formula, system, method, result
gaseous [Ga(OEt)3]2, -, PBE0-D3(BJ), "d_min(Ga-O), central atom to ligand 1.778 angstrom; upper end of the range of central Ga to ligand O distances 1.924 angstrom; intrinsic atomic orbital (IAO) charge of the central Ga atom 1.19 e; net Bader charge on the Ga center 1.94 e; distance between the two central atoms 2.917 angstrom"
gaseous Ga(acac)3, acac: acetylacetonato, PBE0-D3(BJ), "d_min(Ga-O), central atom to ligand 1.957 angstrom; upper end of the range of central Ga to ligand O distances 1.960 angstrom; intrinsic atomic orbital (IAO) charge of the central Ga atom 1.18 e; net Bader charge on the Ga center 2.09 e"